First-principles data

compound & symmetry & system & method & calculated E$_{gap}$ [eV] \\
\hline
Ba2Cd & I4/mmm & - & DFT-HSE06 & 0.00 \\
As1 Ir1 Zr1 (100) surface & Imm2, No. 44 & 4.1 Å film & DFT-r2SCAN & 0.00 \\
Bi4 Sc5 Te1 & I4/m, No. 87 & - & HISS & 0.00 \\
Ag2SeS3 & Cc & - & DD-r²SCANH & 2.61 \\